DFT results

Ti2AlC (P63/mmc, hexagonal), Ag diffusion by exchange with a vacancy, substitutional on the Al site, paired with V_Al by DFT (r2SCAN) (remark: this method missed its lab check) => activation energy for diffusion with a frozen-in vacancy concentration 0.74 eV